a-SiO₂ with an OH site density of 4.1 sites/nm², reaction [C4H10O2Si]H* + Hf(NMe2)4 → [C4H10O2Si]Hf(NMe2)3* + HNMe2 (Hf(NMe2)4 = tetrakis(dimethylamido)hafnium) at a full inhibitor layer of butyltrihydroxysilane (bound by Si(nBu)(OH)3 + H* → SiC4H11O2* + H2O; 2.8 per nm²), 1.45 nm² surface unit cell, gas-phase pressure of 10 Pa / transition-state theory on rev-vdW-DF2//r²SCAN+rVV10 (remark: not checked against measurements; an upper limit; one patch of a glass that a learned potential made; the slab has a lower form; with estimated vibrations) / k_B T² d ln k_des/dT for the gaseous product at 250 °C 0.44 eV / lg(k_des/s⁻¹) for gaseous product desorption, T = 250 °C 12.5 / decadic logarithm of the reaction probability per incident molecule at 250 °C 0.0